* As1 B6 N5 (space group No. 157): DFT-PBEsol E_form -0.70 eV/atom
* C3 Mo2 W1 (space group No. 187), hafnium replacing tungsten, 1 in 4: MACE-MPA-0 (machine-learned potential) substitutional energy -0.02 eV
* Mo1 Se2 Ta1 Te2 (space group No. 187), neutral tellurium interstitial, 24-atom cell: rev-vdW-DF2 (remark: doubtful: the cells may differ in a second way, such as a distortion that only some of them made, so their differences needn't come from the stated change) density of electronic states g(E) within roughly 0.4 eV on either side of the Fermi level 0.382 states/eV per atom
* HfSiO4 (space group F-43m), (110) surface, 8.8 Å film: hybrid DFT (HSE06) electron affinity 4.96 eV
* bcc indium metal (001) surface, 11.2 Å film: DFT-PBEsol average distance from each atom to its closest neighbor 3.176 angstrom, film thickness t from the outermost nuclear positions 9.000 angstrom, shortest interatomic distance 3.171 angstrom
* Fe1 Mn1 Ni2 (110) surface (space group No. 47), 6.0 Å film: DFT (LDA) (remark: not the ground state) vacuum work function 4.81 eV
* As1 In5 P2 Sb2 (space group No. 8), neutral indium vacancy (next to 1 As and 3 Sb), 30-atom cell: HSE06+D3(BJ)-ATM (remark: doubtful) net spin magnetic moment per cell 0.500 μB, largest local magnetic moment (spin contribution) 0.068 μB
* H1 Si1 (space group No. 164), ultrathin sheet, 4 layers: r2SCAN+D3(BJ) electron affinity 2.98 eV